{"formula": "monoclinic hafnia", "sg": "P2₁/c, No. 14", "case": "complex formed by S incorporated on the O sublattice and a Cu interstitial, charge 0, spin 1/2, on the O site with 3 Hf at a mean 2.08 Å, about C1 symmetry, nucleus: Hf with 7 O at 2.03 to 2.29 Å, 4.4 Å from the atom with the most spin", "xc": "HSE", "remark": "hardly checked against measurements for such a metal; this charge is never the stable one; the orbital term is left out, and may be large; the isotropic part lacks core polarization", "isotropic ¹⁷⁷Hf hyperfine coupling a [MHz]": 41.8, "axial ¹⁷⁷Hf hyperfine coupling b (A∥ = a + 2b) [MHz]": 1.19}
{"formula": "HfSiO4", "sg": "I41/amd", "case": "Sn on Hf's site, charge +1, spin 1/2, about C1 symmetry, nucleus: Hf with 8 O at 2.05 to 2.28 Å, 2.12 Å from the atom with the most spin", "xc": "PBEsol on HSE06 geometries", "remark": "the isotropic part lacks core polarization", "isotropic ¹⁷⁷Hf hyperfine coupling a [MHz]": -10.7, "axial ¹⁷⁷Hf hyperfine coupling b (A∥ = a + 2b) [MHz]": -0.35}